{"formula": "Ba2ZrTiO6", "sg": "Fm-3m", "case": "+1% biaxial strain in the (001) plane", "xc": "rigid-ion Morse (force field)", "remark": "without LO-TO splitting", "highest Γ-point phonon frequency [cm^-1]": 843}
{"formula": "B2 ScCd", "sg": "Pm-3m", "xc": "SevenNet-l3i5 (machine-learned potential)", "formation energy from the elements [eV per atom]": -0.30}